First-principles data

When the ligand transfer O* + MoF6 → O-MoF5* + F*, which hands F to a top Hf atom (originally bonded to 5 O) on bare amorphous HfO2 (1.19 nm² cell) is calculated with r2SCAN+rVV10 (remark: one patch of a glass that a learned potential made; the saddle may be that of another motion), the fluorine-hafnium distance in the transition-state geometry, for the bond that forms is 1.94 Å, the molybdenum-oxygen distance in the transition-state geometry, for the bond that forms is 1.79 Å, the Mo-F separation at the saddle point (bond broken in the reaction) is 2.83 Å and the lower bound for the TS imaginary mode (magnitude) is 32 1/cm.